Simulation summary

gaseous Si(SiMe3)F3, name: trifluoro(trimethylsilyl)silane
functional: binary-encounter-Bethe (BEB) theory on Hartree-Fock orbitals with an ωB97M-V threshold
remark: not checked against measurements
σ<sub>ion</sub> (total, electron impact, 100 eV): 15.8 Å²
σ<sub>ion</sub> (total, electron impact, 200 eV): 13.1 Å²
σ<sub>ion</sub> (total, electron impact, 500 eV): 7.96 Å²
σ<sub>ion</sub> (total, electron impact, 1000 eV): 4.91 Å²

gaseous WOCl4(OMe2), name: tetrachloro(dimethyl ether)oxotungsten
functional: binary-encounter-Bethe (BEB) theory on Hartree-Fock orbitals with an ωB97M-V threshold
remark: not checked against measurements; Hartree-Fock's electronic state may differ from DFT's
σ<sub>ion</sub> (total, electron impact, 100 eV): 22.9 Å²
σ<sub>ion</sub> (total, electron impact, 200 eV): 18.4 Å²
σ<sub>ion</sub> (total, electron impact, 500 eV): 11.0 Å²
σ<sub>ion</sub> (total, electron impact, 1000 eV): 6.67 Å²